[HSE] an O vacancy near the interface of amorphous ZrO2 on amorphous SiO2, 2.0 Å into the amorphous ZrO2 from interface 2, at a site bonded to 3 Zr, Fermi level at the VBM of amorphous ZrO2, against O2 molecules (remark: one site in one model; a lower structure may be missing; not checked against measurements): formation energy of the defect with charge q = +2 = -3.81 eV
[optB88-vdW//rev-vdW-DF2] NH₂NH adsorbed on the (211) face of iridium already covered with 1.6 cyclopentadienyl ligands per square nanometer, slab area 1.82 × 10⁻¹⁴ cm² per cell (remark: the same calculation in rev-vdW-DF2 missed its lab check on clean surfaces): formation energy ΔEf with respect to gaseous NH₃ and H₂ = 0.33 eV
[HSE06 (relaxed in HSE06)] F_O in amorphous Ga-Zn oxide (Ga:Zn = 1:1), at an O site with original Ga–O bond lengths of 1.85, 1.86 and 1.87 Å, EF at the CBM, referenced to ½F₂ and ½O₂ (remark: a learned potential made the glass; not checked against measurements; one site in one model): formation energy at charge +1 = 0.13 eV
[HSE] Al_Zr point defect close to the interface of amorphous ZrO₂ on amorphous Al₂O₃, 0.7 Å into the amorphous ZrO2 from interface 1, at a site bonded to 7 O, Fermi level at the VBM of amorphous ZrO2, against fcc Al and hcp Zr (remark: one site in one model; includes a wider rearrangement of the stack; a hybrid's energy for a metal is a doubtful reference; not checked against measurements): formation energy of the defect with charge q = +1 = 1.62 eV, formation energy of the defect with charge q = -1 = 4.42 eV